Calculated properties

Within harmonic transition-state theory on rev-vdW-DF2, H<sub>2</sub>(ads) → 2 H(ads) on Cp-covered Mo(110) (2.3 Cp nm⁻²) (in-plane cell area 1.75 nm²) (remark: this method missed its lab check on clean surfaces' barriers; an adsorbed state may be short-lived) is found to have a log₁₀ of the forward rate constant k<sub>f</sub> (s⁻¹) at 200 °C of 13.0, a log₁₀ of the forward rate constant k<sub>f</sub> (s⁻¹) at 300 °C of 13.1 and a log₁₀ of the forward rate constant k<sub>f</sub> (s⁻¹) at 400 °C of 13.1. Ru(CH<sub>3</sub>C(O)CHC(CH<sub>2</sub>)O)(acac) dissociation to Ru(acac) + CH<sub>3</sub>C(O)CHC(CH<sub>2</sub>)O (all species adsorbed on Ru(10-11)) (acac: acetylacetonate) was studied in harmonic transition-state theory on r2SCAN+rVV10//rev-vdW-DF2 (remark: the same calculation in rev-vdW-DF2 missed its lab check on barriers), where its log₁₀ of the forward rate constant k<sub>f</sub> (s⁻¹) at 200 °C equals -1.1, its log₁₀ of the forward rate constant k<sub>f</sub> (s⁻¹) at 300 °C equals 1.8 and its log₁₀ of the forward rate constant k<sub>f</sub> (s⁻¹) at 400 °C equals 3.8. Within harmonic transition-state theory on optB88-vdW//rev-vdW-DF2, the reaction Ir(cod)* → Ir(cyclo[CCH2CH2CHCHCH2CH2CH])* + H* on Ir(111) (cod: 1,5-cyclooctadiene) (remark: the same calculation in rev-vdW-DF2 missed its lab check on barriers) is found to have a log₁₀ of the forward rate constant k<sub>f</sub> (s⁻¹) at 200 °C of 4.6, a log₁₀ of the forward rate constant k<sub>f</sub> (s⁻¹) at 300 °C of 5.8, a log₁₀ of the forward rate constant k<sub>f</sub> (s⁻¹) at 400 °C of 6.7 and a log10 of the reverse rate constant in s⁻¹ at 300 °C, per site at unit coverages of 5.2. the reaction cyclo[CH(SiCl2)CHCHCHCH]* → (Cp)* + SiCl2* on Si-terminated C49-TiSi2(021) (axes a < c < b) was studied in harmonic transition-state theory on r2SCAN+rVV10//rev-vdW-DF2 (remark: the same calculation in rev-vdW-DF2 missed its lab check on barriers), where its log₁₀ of the forward rate constant k<sub>f</sub> (s⁻¹) at 200 °C equals 5.9, its log₁₀ of the forward rate constant k<sub>f</sub> (s⁻¹) at 300 °C equals 7.3, its log₁₀ of the forward rate constant k<sub>f</sub> (s⁻¹) at 400 °C equals 8.2 and its log10 of the reverse rate constant in s⁻¹ at 300 °C, per site at unit coverages equals 5.6.